First-principles data

* a-InGaZnO4 (cooling rate 3 K/ps), metal with a share of the trapped electrons at an O vacancy holding one H (charge -1; with two electrons trapped on metals): r²SCAN (remark: such values missed their lab check; a learned potential made the glass; most sites may ionize in a larger cell; some sites include a lasting rearrangement of the glass; most sites are probably less stable than at charge +1) average magnitude of C_Q(⁷¹Ga) over 14 such Ga sites 22.6 MHz, minimum absolute ⁷¹Ga quadrupolar coupling constant C_Q among 14 sites where that atom is Ga 8.8 MHz, ⁷¹Ga nuclear quadrupole coupling constant C_Q (largest absolute value, 14 sites with Ga in that position) 50.7 MHz, standard deviation (1σ) of the magnitude of the ⁷¹Ga quadrupolar coupling constant C_Q over 14 sites where that atom is Ga 10.8 MHz
* amorphous mixed oxide of indium, gallium and zinc in the atomic proportions 1:3:6, nearest metal to an H on metal at an O vacancy holding one H (charge +1): r²SCAN (remark: such values missed their lab check; a learned potential made the glass; some sites include a lasting rearrangement of the glass) average magnitude of C_Q(⁷¹Ga) over 8 such Ga sites 17.1 MHz, minimum absolute ⁷¹Ga quadrupolar coupling constant C_Q among 8 sites where that atom is Ga 7.7 MHz, ⁷¹Ga nuclear quadrupole coupling constant C_Q (largest absolute value, 8 sites with Ga in that position) 28.3 MHz, standard deviation (1σ) of the magnitude of the ⁷¹Ga quadrupolar coupling constant C_Q over 8 sites where that atom is Ga 8.1 MHz
* amorphous mixed oxide of indium, gallium and zinc in the atomic proportions 1:3:2, metal with a share of the trapped electrons at interstitial H (charge -1; with two electrons trapped on metals): LAK on r2SCAN geometries (remark: such values missed their lab check; a learned potential made the glass; some sites include a lasting rearrangement of the glass; most sites are probably less stable than at charge +1) ⁷¹Ga nuclear quadrupole coupling constant C_Q (largest absolute value, 15 sites with Ga in that position) 32.3 MHz, standard deviation (1σ) of the magnitude of the ⁷¹Ga quadrupolar coupling constant C_Q over 15 sites where that atom is Ga 6.3 MHz
* amorphous mixed oxide of indium, gallium and zinc in the atomic proportions 2:3:1, metal with a share of the trapped electrons at an O vacancy (charge 0): HSE06 on r2SCAN geometries (remark: such values missed their lab check; a learned potential made the glass) average magnitude of C_Q(⁷¹Ga) over 7 such Ga sites 20.5 MHz, minimum absolute ⁷¹Ga quadrupolar coupling constant C_Q among 7 sites where that atom is Ga 5.4 MHz, ⁷¹Ga nuclear quadrupole coupling constant C_Q (largest absolute value, 7 sites with Ga in that position) 41.4 MHz, standard deviation (1σ) of the magnitude of the ⁷¹Ga quadrupolar coupling constant C_Q over 7 sites where that atom is Ga 11.7 MHz